| formula | system | functional | remark | result |
|---|---|---|---|---|
| hydroxylated (1̄11) face of monoclinic-phase HfO₂ bearing 2.3 terminal and 2.3 bridging OH groups per square nanometer | surface Hf atom (bonded to 6 O, and to Xe of the adsorbate; 1.9 Å below the adsorbate-free surface's top heavy atom) beside reacted XeF2 (split into Xe (on Hf) and 2 × F (on Hf)), surface concentration Γ = 0.76 nm⁻² | HSE06 ΔSCF on r2SCAN+rVV10 geometries | its lab check passed, but had no case like this; other products may be lower; less sure for a transition metal in a compound | EB(Hf 4f7/2) − EB(substrate Hf 4f7/2) 0.07 eV |
| silanol-terminated SiO₂ (α-cristobalite, (101) face) with 4.9 single ≡Si–OH sites per nm² | Hf atom (in C9H17HfN2; bonded to 2 N and 5 C, and to O of the surface) of the adsorbed product of the step O-H* + HfCp(NMe2)3 → O-Hf(C5H5)(NMe2)2* + HNMe2, surface concentration Γ = 0.61 nm⁻² | HSE06 ΔSCF on r2SCAN+rVV10 geometries | not checked against measurements; the product may have lower forms; less sure for a transition metal in a compound | ΔBE(Hf 4f7/2) relative to Hf bonded to 3 N and 5 C in HfCp(NMe2)3(g) 0.89 eV |